Calculated properties

Crystal & System & Method & Nearest surface Al distance from adsorbate Ru [angstrom] & Shortest Ru(adsorbate)–Ru(surface) bond length [angstrom] & Nearest surface Ru distance from adsorbate C [angstrom] & Nearest surface Ru distance from adsorbate H [angstrom] & Nearest surface Al distance from adsorbate C [angstrom] & Nearest surface Ru distance from adsorbate O [angstrom] \\
\hline
Ru(chd)(CO) adsorbed on Al/Ru-terminated RuAl(110) & chd: 1,3-cyclohexadiene & rev-vdW-DF2 & 2.53 & 2.68 & 2.04 & 2.02 & 2.53 & 2.26 \\